Calculated properties

HSE06 run on HfO2 (space group Pca21), Si on Hf's site next to Ti on Hf's site, charge -3, spin 3/2, about C1 symmetry, nucleus: Ti with 7 O at 2.19 to 2.40 Å, part of the defect and with the most spin (remark: a state with opposed spins is lower; the ground state is unsure; the electron may be partly the host's own) finished: local spin population from Voronoi analysis = 1.675 electrons, local s-channel spin population (PAW-sphere projection) = 0.008 electrons, local p-channel spin population (PAW-sphere projection) = 0.011 electrons, atomic d spin population ρd (PAW sphere) = 1.573 electrons
r²SCAN on HSE06 geometries run on 4H-silicon carbide, defect pair of C on the Si site and C-site N (CSi–NC), 4H polytype, charge 0, spin 1/2, on the hexagonal site of C and the quasi-cubic site of Si, about Cs symmetry, nucleus: Si with 4 C at 1.88 to 1.91 Å, 2.66 Å from the atom with the most spin finished: local spin population from Voronoi analysis = 0.037 electrons